{"compound": "Pd2Ni3", "space_group": "R-3m", "system": "(10-11) surface, 6.8 Å film", "method": "r²SCAN+rVV10", "work function Φ [eV]": 4.8}
{"compound": "Ir2MgTi2", "system": "(101) film, about 11 Å thick (on the ordered crystal's own axes), with Rh for the outermost Ir", "method": "optPBE-vdW", "work function Φ [eV]": 3.9}
{"compound": "(11-20) hexagonal AlN2SiTi4 surface", "space_group": "P-6m2, no. 187", "system": "7.4 Å film", "method": "LDA", "work function Φ [eV]": 3.5}
{"compound": "Pd3Rh2", "system": "(0001) film, about 11 Å thick ({111} on the underlying cubic axes), with Co for the outermost Rh", "method": "GGA-PBEsol", "work function Φ [eV]": 4.9}
{"compound": "(001) orthorhombic BaIn2Ir surface", "space_group": "Cmcm, no. 63", "system": "12.1 Å film", "method": "r²SCAN+SOC", "work function Φ [eV]": 3.6}
{"compound": "Ga4Ir2Sc3", "system": "(001) film, about 14 Å thick (on the ordered crystal's own axes), with Zn for the outermost Ga", "method": "GGA-PBEsol", "work function Φ [eV]": 3.9}
{"compound": "(001) orthorhombic NbPtSi surface", "space_group": "Pnma, no. 62", "system": "7.4 Å film", "method": "GGA-PBEsol", "work function Φ [eV]": 4.5}
{"compound": "(110) cubic RuSnTiV surface", "space_group": "F-43m, no. 216", "system": "8.9 Å film", "method": "GGA-PBEsol", "work function Φ [eV]": 4.3}
{"compound": "In4GeS3", "space_group": "Pmmn", "system": "(100) surface, 8.3 Å film", "method": "r²SCAN", "work function Φ [eV]": 4.0}
{"compound": "Ba2Ag6In", "space_group": "P-3m1", "system": "(10-10) surface, 10.9 Å film", "method": "GGA-PBEsol", "work function Φ [eV]": 2.5}
{"compound": "(100) orthorhombic AgAl4Co2Ni surface", "space_group": "Cmmm, no. 65", "system": "15.1 Å film", "method": "BEEF-vdW", "work function Φ [eV]": 4.2}
{"compound": "(110) filled Re3B-type NPV3 surface", "system": "5.9 Å film", "method": "GGA-PBEsol", "work function Φ [eV]": 3.9}
{"compound": "(110) orthorhombic Pd3PtW2 surface", "space_group": "Pmm2, no. 25", "system": "9.0 Å film", "method": "GGA-PBEsol", "work function Φ [eV]": 5.2}
{"compound": "(100) monoclinic CaNi3Sb2 surface", "space_group": "C2/m, no. 12", "system": "14.2 Å film", "method": "TASK", "work function Φ [eV]": 3.7}
{"compound": "(100) tetragonal NbTa7 surface", "space_group": "I4/mmm, no. 139", "system": "4.6 Å film", "method": "HSE", "work function Φ [eV]": 4.7}
{"compound": "AsNbNi", "system": "(100) film, about 9 Å thick, with Ge for the outermost As", "method": "HISS+SOC", "work function Φ [eV]": 4.9}
{"compound": "(311) gamma′-Co3Ta surface", "system": "4.3 Å film", "method": "optB88-vdW", "work function Φ [eV]": 4.4}
{"compound": "Bi2In3SbTe9", "system": "neutral Bi vacancy in a sheet, 30-atom cell", "method": "TASK", "remark": "doubtful", "work function Φ [eV]": 4.5}
{"compound": "Rh2ZnSn4", "space_group": "R-3m", "system": "(10-11) surface, 3.7 Å film", "method": "HSE12s", "work function Φ [eV]": 4.3}
{"compound": "TaNbWMo", "system": "(110) film, about 9 Å thick, with Co for the outermost Mo", "method": "HSE", "work function Φ [eV]": 4.4}
{"compound": "MnFeGe", "space_group": "Pmmn", "system": "(010) surface, 3.8 Å film", "method": "r²SCAN", "work function Φ [eV]": 4.6}
{"compound": "(100) tetragonal Al2Au2Zr surface", "space_group": "P4/nmm, no. 129", "system": "4.1 Å film", "method": "GGA-PBEsol", "work function Φ [eV]": 4.3}
{"compound": "(100) orthorhombic Sn7Y3 surface", "space_group": "Cmmm, no. 65", "system": "8.7 Å film", "method": "LDA", "work function Φ [eV]": 4.2}
{"compound": "Y2Ni2Sn", "system": "(100) film, about 7 Å thick (on the ordered crystal's own axes), with Pt for the outermost Ni", "method": "GGA-PBEsol", "work function Φ [eV]": 3.2}